First-principles data

compound & space group & case & functional & remark & result \\
\hline
KLiPdCl$_6$ & P312 & bromine incorporated on the chlorine sublattice (BrCl), 1 in every 36 substituted & DFT-HSE06 & - & lattice constant a 6.395 Å; lattice constant c 6.973 Å; mean distance from the doped site to its 2 nearest neighbours 2.586 Å; change in volume per atom 0.539 % \\
Sc4FeCo3 & I4/mmm & Rh substituting for Co (site 1 of 2), 1 in 12 & r2SCAN+rVV10 & - & substitution energy -1.5 eV \\
Sr2Zn2In3Ga3 & C2 & - & DFT-PBEsol & - & bulk modulus 50 GPa \\
Ba$_3$Au$_2$Ge$_4$ & - & (001) surface slab, thickness: approx. 9 Å, indexing: ordered cell, substitution: Ca for outermost Ba & HSE03 & - & density of states within about 0.2 eV of the Fermi level 0.576 states/eV per atom \\
Ti3Cu4Al2 & P-3m1 & (11-20) surface, 6.4 Å film & DFT-r2SCAN & - & work function 4.3 eV \\
BeHgZn2S4 & R3m & - & DFT-PBEsol & - & energy of formation -0.7 eV per atom \\
Rb$_3$NbSeTe$_3$ & R3m & - & DFT-HSE06 & - & theoretical widest gap near the Fermi level 1.930 eV; theoretical gap between filled and empty levels 1.930 eV \\
MgIr$_2$Sn$_2$ & P$\bar{3}$m1 & - & r2SCAN+SOC & doubtful: it includes the strain energy of another functional's geometry & energy of formation -0.3 eV per atom \\
TlAsSe3(100) slab & P2_1, #4 & slab thickness = 14.3 Å & BEEF-vdW & doubtful: it includes the strain energy of another functional's geometry & surface energy 0.3 J/m² \\
NiPdPt$_6$Ge$_4$ & Pm & - & DFT-PBEsol & doubtful: it relaxed to a cell whose proportions differ from the given one's by over 8% & energy of formation -0.4 eV per atom \\
WRu$_6$Al$_5$ & Cmmm & - & MGGAC & - & density of states within about 0.4 eV of the Fermi level 0.463 states/eV per atom \\
Zr2Rh3Si & R-3m & neutral Rh-on-Si antisite, 24-atom cell & WC & - & density of states within about 0.4 eV of the Fermi level 0.700 states/eV per atom \\
W$_3$MoS$_3$Se$_5$ & P3m1 & neutral vacant sulfur site (VS) (site 2 of 3), 36-atom cell, chemical potentials of the pure elements & rev-vdW-DF2 & - & defect formation energy 3.7 eV \\
NbCuSe$_2$(11$\bar{2}$0) surface & P6$_3$mc & 8.8 Å thin film & DFT-r2SCAN & - & surface energy 1.0 J/m² \\
Ti$_6$Pt$_7$Al$_{16}$ & Fm$\bar{3}$m & hafnium incorporated on the titanium sublattice (HfTi), 1 in every 6 substituted & DFT-HSE06 & - & density of states within about 0.4 eV of the Fermi level 0.220 states/eV per atom \\
Ti2TaMo3 & P3m1 & (11-20) surface, 9.1 Å film & HSEsol & - & theoretical band gap 0.0 eV \\
Ca$_8$RhAg$_2$ & C2/m & - & DFT-r2SCAN & - & density of states within about 0.4 eV of the Fermi level 0.814 states/eV per atom \\
Pd$_{12}$Au$_3$Bi & P4/mmm & neutral vacant gold site (VAu) (site 2 of 2), 32-atom cell, chemical potentials of the pure elements & DFT-r2SCAN & - & defect formation energy 1.6 eV \\
RhCo$_2$Pt & - & (100) surface slab, ~7 Å thick, outermost Co replaced by Al & DFT-HSE06 & - & theoretical band gap 0.0 eV \\
Mg$_2$Cd$_2$STe$_3$(0 1 0) surface & Cm & 8.9 Å thin film & r2SCAN+D4 & - & theoretical band gap 2.5 eV \\
MoIr$_2$Co(1 0 0) surface & I4/mmm & 7.6 Å thin film & DFT-HSE06 & doubtful & work function 4.9 eV \\
Ga6As5Sb & P3m1 & Ge substituting for Sb, 1 in 4 & DFT-HSE06 & doubtful & net spin moment of the cell 0.000 μB; largest spin moment on one atom 0.000 μB \\
GdO$_2$ & C2/m & - & DFT-r2SCAN & - & largest spin moment on one atom 6.916 μB \\
Tl$_2$PdClBr$_3$(0 1 0) surface & Amm2 & 15.2 Å thin film & HISS & - & theoretical band gap 2.7 eV \\
Ag$_3$AuO$_6$ & P1 & - & DFT-HSE06 & - & density 7.965 g/cm³; mean distance to the nearest neighbour 1.962 Å; lattice constant a 3.843 Å; lattice constant b 5.544 Å; lattice constant c 6.670 Å; mean distance from Ag to its 4 nearest neighbours 2.006 Å \\
NbWB & Cmcm & - & DFT-PBEsol & - & density of states within about 0.2 eV of the Fermi level 0.323 states/eV per atom \\
Ir4Co & - & (0001) film, about 11 Å thick ({111} on the underlying cubic axes), with Pt for the outermost Ir & DFT-PBEsol & - & mean distance to the nearest neighbour 2.586 Å; height between the outermost atoms 8.614 Å; distance from a replaced site to the nearest atom of the rest of the film 2.788 Å \\
La$_2$PdSi$_3$ & P6/mmm & lead incorporated on the silicon sublattice (PbSi), 1 in every 12 substituted & r2SCAN+rVV10+SOC & - & density of states within about 0.4 eV of the Fermi level 0.410 states/eV per atom \\
Zr$_4$SnC$_2$As & P$\bar{6}$m2 & - & DFT-r2SCAN & - & lattice constant a 3.431 Å; lattice constant c 13.60 Å \\
CdHg2Zn2Te5 & P1 & Li substituting for Zn (site 2 of 2), 1 in 6 & r2SCAN+D3(BJ)-ATM & - & substitution energy -0.5 eV \\
Ca3In12Sn & P4/mmm & Mg substituting for In (site 3 of 5), 1 in 24 & DFT-PBEsol & - & density of states within about 0.4 eV of the Fermi level 0.478 states/eV per atom \\
RhCoCu2Al6 & P3m1 & - & PET-OMat-S (machine-learned potential) & - & energy of formation -0.4 eV per atom \\